HSEsol predicts that Sc2Ru12P7 [P-6] has a D(E) averaged from about 0.4 eV below to about 0.4 eV above EF of 0.320 states/eV per atom. DFT (r2SCAN) gives a neutral nitrogen-site vacancy (V_N) (site 1 of 3) in HfN6Ta5 [P-3m1] (48-atom cell) a D(E) averaged from about 0.4 eV below to about 0.4 eV above EF of 0.312 states/eV per atom. DFT (PBEsol) gives a neutral tin-site vacancy (V_Sn) (5-fold site) in AuLa2Pt4Sn3 [P-4m2] (30-atom cell) a D(E) averaged from about 0.4 eV below to about 0.4 eV above EF of 0.571 states/eV per atom. hybrid DFT (HSE06) gives an indium-on-zinc substitution (In_Zn) in BaPtZn [P63/mmc] (1 in 12) a D(E) averaged from about 0.4 eV below to about 0.4 eV above EF of 0.382 states/eV per atom. hybrid DFT (HSE06) predicts that C2P2Ti3V [P3m1] has a D(E) averaged from about 0.4 eV below to about 0.4 eV above EF of 0.330 states/eV per atom. HSE06+D3(BJ) predicts that a neutral tungsten-site vacancy (V_W) (next to 3 S and 3 Se) in NbS6Se2W3 [Imm2] (24-atom cell) has a D(E) averaged from about 0.4 eV below to about 0.4 eV above EF of 0.255 states/eV per atom. r²SCAN+SOC gives a lithium-on-platinum substitution (Li_Pt) in α-Pt2Si (1 in 32) a D(E) averaged from about 0.4 eV below to about 0.4 eV above EF of 0.299 states/eV per atom. DFT (PBEsol) gives the neutral carbon interstitial (C_i) in AlB2-type B2V (24-atom cell) a D(E) averaged from about 0.4 eV below to about 0.4 eV above EF of 0.360 states/eV per atom.